First-principles data

According to rev-vdW-DF2, the transition state for S penetration into the W(100) surface (S at 1.2 atoms/nm², between the most stable on-surface site and the most stable site in the 2.15–4.3 Å subsurface region) (remark: the saddle leads to a state with a displaced host atom) has a height of S above the clean surface's top atoms of -1.79 Å, a distance from S to the nearest W of 2.26 Å and a Bader charge of S of -1.00 e.

According to rev-vdW-DF2, subsurface interstitial S under the Ni/Si-terminated NiSi(010) surface (axes b < a < c, 1.7 S atoms/nm², most stable site 2.15 to 4.3 Å deep) (remark: metastable, as a structure with a displaced host atom lies over 1 eV lower) has a height of S above the clean surface's top atoms of -2.59 Å, a distance from S to the nearest Ni of 2.15 Å, a distance from S to the nearest Si of 2.17 Å and a Bader charge of S of -1.20 e.